N on O's site near the interface of amorphous HfO2 on amorphous InGaZn4O7 (5.5 Å into the amorphous HfO2 from interface 2, at a site bonded to 4 Hf) was studied in r²SCAN (remark: one site in one model; a metastable level in HSE06; the same calculation in HSE06 missed its lab check), where its 0/-1 trap level above the valence band edge of amorphous InGaZn4O7 equals 0.80 eV.
N substituting for O near the a-Al2O3/a-InGaZn4O7 interface (6.4 Å into the a-InGaZn4O7 from interface 1) was studied in r²SCAN (remark: one site in one model; the glass itself may hold the carrier; a nearby site is lower; a lower state of another sort isn't counted; includes a wider rearrangement of the stack; the same calculation in HSE06 missed its lab check), where its +5/+3 trap level above the valence band edge of amorphous InGaZn4O7 equals 0.27 eV and its +5/+2 trap level above the valence band edge of amorphous InGaZn4O7 equals 0.32 eV.